Crystal	Symmetry	Theory	Formation energy [eV per atom]
TcAl₄ intermetallic	Cm, no. 8	DFT-r2SCAN	-0.40
RbPdAuCl₄ (rubidium palladium gold chloride)	P1̄, no. 2	DFT-r2SCAN	-1.02